Simulation summary

| Formula | Space group | Case | Functional | Work function [eV] |
|---|---|---|---|---|
| Hf₄C₃ | R3̄m, #166 | (101̄1) facet, 11.3 Å film | r2SCAN | 4.3 |